DFT results

- bare TiN(100), reaction MoO2Cl2 → MoO2Cl* + Cl* at a full inhibitor layer of diethyl sulfide (bound by Et2S → C2H5S* + C2H5*; 2.2 per nm²), less one molecule per cell,, 1.78 nm² cell, gas at 10 Pa: transition-state theory on r2SCAN+rVV10 (remark: not checked against measurements; from a constrained structure, not a true saddle; the product can fall back, so it assumes a further step that takes 1 s; with estimated vibrations) lg(r_net / s⁻¹) per site, competing pathways excluded, T = 250 °C -5.4, lg(r_net / s⁻¹) per site, competing pathways excluded, T = 400 °C -4.0, lg(r_net / s⁻¹) per site, competing pathways excluded, T = 550 °C -3.0
- amorphous TiO2 with 4.1 OH per nm², reaction C4H9S* + H2 → BuSH + H* at a full inhibitor layer of butanethiol (bound by BuSH + OH* → C4H9S* + H2O; 2.7 per nm²), 1.46 nm² cell, gas at 10 Pa: transition-state theory on optB88-vdW//r2SCAN+rVV10 (remark: r2SCAN+rVV10 missed its lab check on layers' densities and losses; one patch of a glass that a learned potential made; the loss may only thin the layer) lg(r_net / s⁻¹) per site, competing pathways excluded, T = 150 °C -15.5, lg(r_net / s⁻¹) per site, competing pathways excluded, T = 250 °C -11.1, lg(r_net / s⁻¹) per site, competing pathways excluded, T = 350 °C -8.1, lg(r_net / s⁻¹) per site, competing pathways excluded, T = 450 °C -6.0
- non-crystalline SiO2 with 4.1 surface OH groups per square nanometer, reaction Ru(cymene)(chd) → Ru(cymene)* + chd (with further changes of bonds; Ru(cymene)(chd) = (1,3-cyclohexadiene)(p-cymene)ruthenium), lateral cell area 1.45 nm², under 10 Pa of gas: transition-state theory on ωB97M-V//r2SCAN+rVV10 (remark: r2SCAN+rVV10 missed its lab check on sticking probabilities; a lower path may exist; one patch of a glass that a learned potential made; other bonds change too; the adsorbed product is no minimum; the products lie above the transition state; the saddle may be that of another motion; the slab has a lower form; with estimated vibrations) lg(r_net / s⁻¹) per site, competing pathways excluded, T = 150 °C -12.1, lg(r_net / s⁻¹) per site, competing pathways excluded, T = 250 °C -10.0, lg(r_net / s⁻¹) per site, competing pathways excluded, T = 350 °C -8.9, lg(r_net / s⁻¹) per site, competing pathways excluded, T = 450 °C -8.1
- non-crystalline HfO2 with 6.7 surface OH groups per square nanometer, reaction CF3C2H4SH → C3H4F3S* + H* (by S-H scission), lateral cell area 1.19 nm², under 10 Pa of gas: transition-state theory on ωB97M-V//r2SCAN+rVV10 (remark: r2SCAN+rVV10 missed its lab check on sticking probabilities; one patch of a glass that a learned potential made; the product can fall back, so it assumes a further step that takes 1 s; the product is barely a minimum; with estimated vibrations) lg(r_net / s⁻¹) per site, competing pathways excluded, T = 150 °C -2.5, lg(r_net / s⁻¹) per site, competing pathways excluded, T = 250 °C -4.7, lg(r_net / s⁻¹) per site, competing pathways excluded, T = 350 °C -6.2, lg(r_net / s⁻¹) per site, competing pathways excluded, T = 450 °C -7.3
- β-Si3N4(0001) with 6.0 OH and 6.0 NH per nm², reaction Mo(cht)(CO)3 → Mo(cht)(CO)2* + CO (Mo(cht)(CO)3 = tricarbonyl(cycloheptatriene)molybdenum), 1.50 nm² cell, gas at 10 Pa: transition-state theory on r2SCAN+rVV10 (remark: this method missed its lab check on sticking probabilities; a higher saddle may lie on the way; the slab has a lower form) lg(r_net / s⁻¹) per site, competing pathways excluded, T = 150 °C -10.1, lg(r_net / s⁻¹) per site, competing pathways excluded, T = 250 °C -8.5, lg(r_net / s⁻¹) per site, competing pathways excluded, T = 350 °C -7.4, lg(r_net / s⁻¹) per site, competing pathways excluded, T = 450 °C -6.5
- clean (0001) facet of Ru, reaction [C4H9S]* + Ru(EtCp)2 → EtCp* + [C4H9S]Ru(EtCp) (Ru(EtCp)2 = bis(ethylcyclopentadienyl)ruthenium) at a full inhibitor layer of butanethiol (bound by BuSH → C4H9S* + ½ H2; 5.7 per nm²), lateral cell area 1.57 nm², under 10 Pa of gas: transition-state theory on optB88-vdW//r2SCAN+rVV10 (remark: not checked against measurements; from a constrained structure, not a true saddle; the final products' energy is unknown; with estimated vibrations) lg(r_net / s⁻¹) per site, competing pathways excluded, T = 150 °C -94.3, lg(r_net / s⁻¹) per site, competing pathways excluded, T = 250 °C -76.6, lg(r_net / s⁻¹) per site, competing pathways excluded, T = 350 °C -64.5
- Si(100)-(2×1), with one Cl on each dimer atom, reaction MoO2Cl2 → MoO2Cl2(Cl)* (in which the surface's Si-Cl bond parts, with what it took from the surface in brackets), 1.18 nm² cell, gas at 10 Pa: transition-state theory on HSE06-D3(BJ)//r2SCAN+rVV10 (remark: r2SCAN+rVV10 missed its lab check on sticking probabilities; the product can fall back, so it assumes a further step that takes 1 s) lg(r_net / s⁻¹) per site, competing pathways excluded, T = 150 °C -8.4, lg(r_net / s⁻¹) per site, competing pathways excluded, T = 250 °C -9.5, lg(r_net / s⁻¹) per site, competing pathways excluded, T = 350 °C -10.2, lg(r_net / s⁻¹) per site, competing pathways excluded, T = 450 °C -10.7
- clean (111) facet of Cu, reaction Hf(NMe2)4 → C8H23HfN4* + H* (by C-H scission; Hf(NMe2)4 = tetrakis(dimethylamido)hafnium) at a full inhibitor layer of 1,2,4-triazole (bound by triazole → C2H2N3* + ½ H2; 5.4 per nm²), lateral cell area 1.48 nm², under 10 Pa of gas: transition-state theory on r2SCAN+rVV10 (remark: not checked against measurements; assumes that the H is carried off; the inhibitors move aside, over an unknown barrier; with estimated vibrations) lg(r_net / s⁻¹) per site, competing pathways excluded, T = 150 °C -2.3, lg(r_net / s⁻¹) per site, competing pathways excluded, T = 250 °C 0.0, lg(r_net / s⁻¹) per site, competing pathways excluded, T = 350 °C -0.7
- bare Mo(110), reaction C2H3O* + H2O → C2H4O + OH* at a full inhibitor layer of acetic acid (bound by AcOH → C2H3O* + O* + ½ H2; 3.9 per nm²), 1.54 nm² cell, gas at 10 Pa: transition-state theory on r2SCAN+rVV10 (remark: this method missed its lab check on layers' densities and losses; the loss may only thin the layer) lg(r_net / s⁻¹) per site, competing pathways excluded, T = 150 °C -4.0, lg(r_net / s⁻¹) per site, competing pathways excluded, T = 250 °C -2.8, lg(r_net / s⁻¹) per site, competing pathways excluded, T = 350 °C -2.3, lg(r_net / s⁻¹) per site, competing pathways excluded, T = 450 °C -2.0
- non-crystalline Al2O3 with 7.2 surface OH groups per square nanometer, reaction O-H* + MoCl5 → O-MoCl4* + HCl at a full inhibitor layer of butylsilane (bound by SiH3(nBu) + H* → SiC4H11* + H2; 2.7 per nm²), less one molecule per cell,, lateral cell area 1.11 nm², under 10 Pa of gas: transition-state theory on r2SCAN+rVV10 (remark: not checked against measurements; one patch of a glass that a learned potential made; the slab has a lower form; with estimated vibrations) lg(r_net / s⁻¹) per site, competing pathways excluded, T = 250 °C 1.9, lg(r_net / s⁻¹) per site, competing pathways excluded, T = 400 °C 1.2, lg(r_net / s⁻¹) per site, competing pathways excluded, T = 550 °C 0.8
- hydroxylated m-ZrO2(-111), bridging OH coverage 4.5 nm⁻², reaction [C4H10O3P]H* + Hf(NMe2)4 → [C4H10O3P]Hf(NMe2)3* + HNMe2 (Hf(NMe2)4 = tetrakis(dimethylamido)hafnium) at a full inhibitor layer of butylphosphonic acid (bound by BuPO3H2 + OH* → PC4H10O3* + H2O; 4.5 per nm²), lateral cell area 1.33 nm², under 10 Pa of gas: transition-state theory on rev-vdW-DF2//r2SCAN+rVV10 (remark: not checked against measurements; a product has no bond to the surface, and might desorb; an unconfirmed saddle; other bonds change too; the reference layer relaxed to a lower form; the separated products may be too high; with estimated vibrations) lg(r_net / s⁻¹) per site, competing pathways excluded, T = 150 °C -5.7, lg(r_net / s⁻¹) per site, competing pathways excluded, T = 250 °C -5.7, lg(r_net / s⁻¹) per site, competing pathways excluded, T = 350 °C -5.6
- model native oxide of W: a-WO3, 4.1 OH nm⁻², reaction O-H* + MoCl5 → O-MoCl4* + HCl at a full inhibitor layer of butylphosphonic acid (bound by BuPO3H2 + OH* → PC4H10O3* + H2O; 1.4 per nm²), less one molecule per cell,, lateral cell area 1.46 nm², under 10 Pa of gas: transition-state theory on HSE06-D3(BJ)//r2SCAN+rVV10 (remark: not checked against measurements; one patch of a glass that a learned potential made; with estimated vibrations) lg(r_net / s⁻¹) per site, competing pathways excluded, T = 250 °C 3.6, lg(r_net / s⁻¹) per site, competing pathways excluded, T = 400 °C 2.7, lg(r_net / s⁻¹) per site, competing pathways excluded, T = 550 °C 2.1
- bare W(110), reaction AlCl3 → AlCl2* + Cl* at a full inhibitor layer of (dimethylamino)trimethylsilane (bound by SiMe3(NMe2) → SiC5H14N* + ½ H2; 2.0 per nm²), 1.48 nm² cell, gas at 10 Pa: transition-state theory on optB88-vdW//r2SCAN+rVV10 (remark: not checked against measurements; from a constrained structure, not a true saddle; other bonds change too; the inhibitors move aside, over an unknown barrier; the top may be a constrained point on the way into the layer; with estimated vibrations) lg(r_net / s⁻¹) per site, competing pathways excluded, T = 150 °C 4.3, lg(r_net / s⁻¹) per site, competing pathways excluded, T = 250 °C 4.3, lg(r_net / s⁻¹) per site, competing pathways excluded, T = 350 °C 3.5
- dimerized (100) face of Si0.5Ge0.5 (2×1 reconstruction, every dimer atom singly H-terminated), reaction PH3 → PH2* + H* (opening one of the surface's Si-Ge bonds), lateral cell area 1.22 nm², under 10 Pa of gas: transition-state theory on r2SCAN+rVV10 (remark: this method missed its lab check on sticking probabilities; one random arrangement of the alloy; the product can fall back, so it assumes a further step that takes 1 s) lg(r_net / s⁻¹) per site, competing pathways excluded, T = 150 °C -15.9, lg(r_net / s⁻¹) per site, competing pathways excluded, T = 250 °C -12.7, lg(r_net / s⁻¹) per site, competing pathways excluded, T = 350 °C -10.5, lg(r_net / s⁻¹) per site, competing pathways excluded, T = 450 °C -9.8
- dimerized Ge(100)-(2×1) surface saturated with one H atom per dimer atom, reaction Ge2H6 → GeH3* + GeH3*, lateral cell area 1.28 nm², under 10 Pa of gas: transition-state theory on rev-vdW-DF2//r2SCAN+rVV10 (remark: this method missed its lab check on sticking probabilities; with estimated vibrations) lg(r_net / s⁻¹) per site, competing pathways excluded, T = 150 °C -23.0, lg(r_net / s⁻¹) per site, competing pathways excluded, T = 250 °C -18.5, lg(r_net / s⁻¹) per site, competing pathways excluded, T = 350 °C -15.5, lg(r_net / s⁻¹) per site, competing pathways excluded, T = 450 °C -13.2
- Cu native-oxide surrogate, Cu2O(100) with 5.6 bridging OH per square nanometer, reaction O-H* + MoCl5 → O-MoCl4* + HCl at a full inhibitor layer of acetic acid (bound by AcOH + OH* → C2H3O2* + H2O; 5.6 per nm²), less one molecule per cell,, lateral cell area 1.43 nm², under 10 Pa of gas: transition-state theory on rev-vdW-DF2//r2SCAN+rVV10 (remark: not checked against measurements; an unconfirmed saddle; the separated products may be too high; with estimated vibrations) lg(r_net / s⁻¹) per site, competing pathways excluded, T = 250 °C -3.6, lg(r_net / s⁻¹) per site, competing pathways excluded, T = 400 °C -3.0, lg(r_net / s⁻¹) per site, competing pathways excluded, T = 550 °C -2.5
- clean (0001) facet of Co, reaction C6H6N* + H2 → aniline + H* at a full inhibitor layer of aniline (bound by aniline → C6H6N* + ½ H2; 2.0 per nm²), lateral cell area 1.47 nm², under 10 Pa of gas: transition-state theory on r2SCAN+rVV10 (remark: this method missed its lab check on layers' densities and losses; the loss may only thin the layer) lg(r_net / s⁻¹) per site, competing pathways excluded, T = 150 °C -2.0, lg(r_net / s⁻¹) per site, competing pathways excluded, T = 250 °C -1.2, lg(r_net / s⁻¹) per site, competing pathways excluded, T = 350 °C -0.6, lg(r_net / s⁻¹) per site, competing pathways excluded, T = 450 °C -0.2